Computed values

The band of the Si-H stretch of SiH bonded to three Si (2 modes per cell) at the reacting site before the step Si-H* + HfI4 → Si-HfI3* + HI on Si(100)-(2×1), with one H on each dimer atom (1.2 nm² cell) was studied in r²SCAN+rVV10, where its average bond length for the stretching mode equals 1.493 angstrom and its Cartesian spring constant between the bonded atoms along the internuclear axis equals 16.1 eV/Å².